Simulation summary

Mg2CdWO6 in P21 / r²SCAN / volume 10.8 Å³/atom
Sn2Te2Se in R-3m / LDA / mean surface energy of the equilibrium shape 0.30 J/m² / share of the equilibrium shape on its main form of face 43 % / flatness of the equilibrium shape 2.313 / elongation of the equilibrium shape 1 / sphericity of the equilibrium shape 0.82 / formation energy of a 5 nm particle -0.181 eV per atom
PdPt2Bi2 in R-3m / r²SCAN / density 14.21 g/cm³ / energy above competing phases 14 meV/atom / cohesive energy 4.24 eV/atom / states at Fermi level 0.38 per eV per atom
AuCN in P6mm / r2SCAN+rVV10 / volume 16.2 Å³/atom
YIn3S6 in I41/amd, non-spin-polarized / r2SCAN+rVV10 / formation energy -1.14 eV/atom
A15 Nb3Si, Se interstitial defect (Se(i)) / r²SCAN (remark: with the framework broken) / binding energy of one added Se atom -2.00 eV
Sr3ZnNb2O9 in P-3m1 / DD-RSH-CAM with spin-orbit coupling / calculated band gap 5.47 eV
Ta5Ge2As in I4/mcm / r²SCAN / shear modulus 106 GPa / Young's modulus 274 GPa
PbY5Te4 in I4/m / r²SCAN / shear modulus 33 GPa / Young's modulus 83 GPa
MgHg4Te5 in I-4m2, interstitial Cu / r²SCAN / binding energy of one added Cu atom -1.20 eV / volume that one added Cu atom takes up 20.0 Å³ / change of the cell's net moment with one Cu atom added 0.00 μB
GeCN3H6I3 in P21/c / r2SCAN+rVV10 / bulk modulus 8 GPa
Y2CoGa8 in P4/mmm / r²SCAN / density 6.77 g/cm³ / energy above competing phases 19 meV/atom / cohesive energy 3.72 eV/atom / states at Fermi level 0.33 per eV per atom
MgCr2O4 in Fd-3m / r2SCAN+U+rVV10 / largest atomic moment 2.44 μB / magnetisation 0.00 T / lead of parallel spins over the best other order -28 meV per magnetic atom [observed: ordered moment = 2.63 μB (for Cr, 4.2 K)]
Mg2GeO4 in Fd-3m / G0W0@r2SCAN, before the exciton / calculated band gap by G0W0, before the exciton 6.56 eV
Ti7MoN8 in Fm-3m, (100) surface / r²SCAN / adsorption energy of H by r2SCAN -0.51 eV / adsorption energy of OH by r2SCAN -0.999 eV / adsorption energy of H less that of OH by r2SCAN 0.48 eV
ZnAl10O16 in Cm / r²SCAN / bulk modulus 211 GPa
(111) Sr3IrO6 surface in P21/c / r2SCAN+rVV10 / surface energy 1.26 J/m2
Sr2Mg7 in R-3m, (11-20) surface / r²SCAN / work function 3.31 eV
AgTaS3 in Cmcm / r²SCAN / bulk modulus 93 GPa
Zr6CuO in P-1 / r2SCAN+rVV10 / formation energy -0.74 eV/atom
orthorhombic Bi2SiO5 in Cmc21 / the study of doping limits (r2SCAN, against HSE06's band edges) / p-type doping limit above the valence-band top 1.23 eV
MgHg2CdSe4 in I-42m / HSE06 / calculated band gap 1.13 eV
In2GeSe4 in C2/m / QSGW with the vertex / band gap by QSGW with the vertex 0.72 eV / least direct gap by QSGW with the vertex 1.05 eV
Ti3Sn7O20 in Cmmm / r²SCAN / density 6.18 g/cm³ / energy above competing phases 30 meV/atom / cohesive energy 5.37 eV/atom
HfNb2C2 in Immm, He interstitial defect (He(i)) / r²SCAN / binding energy of one added He atom -2.91 eV / volume that one added He atom takes up 5.1 Å³ / change of the cell's net moment with one He atom added 0.00 μB
β-GaO(OH) in Pmn21 / HSE06+D3 / calculated least direct gap 5.42 eV / calculated band gap with spin-orbit coupling 5.42 eV / density 5.51 g/cm³ / energy above competing phases 13 meV/atom [observed: GaO(OH) (orthorhombic, Pnma): density = 5.2 g/cm³; GaO(OH) (α, Pnma): optical gap = 5.27 eV (direct allowed transition, sol-gel dip-coated film on quartz, UV-VIS absorption); GaO(OH) (α, orthorhombic, Pnma): optical gap = 5.27 eV (direct allowed, sol-gel film on quartz annealed at 300 C, UV-VIS absorption)]
Cu12Ga3Ge in P4/mmm / r²SCAN / shear modulus 49 GPa / Young's modulus 132 GPa
defect chalcopyrite HgAl2Se4 in I-4 / G0W0@r2SCAN (with r2SCAN's spin-orbit coupling added) / calculated least direct gap by G0W0 with spin-orbit coupling 2.81 eV / calculated excess of the least direct gap over the band gap by G0W0 with spin-orbit coupling 0.00 eV
BeInAlTe4 in I-4 / r2SCAN+rVV10 / formation energy -0.47 eV/atom
Rb2CO3 in P21/c / r²SCAN / shear modulus 11 GPa / Young's modulus 28 GPa
(110) Sr7Bi3O2 surface in I4/mmm / r2SCAN+rVV10 / work function 2.50 eV
(111) Co21Al2B6 surface in Fm-3m / RPBE / adsorption energy of O by RPBE -0.36 eV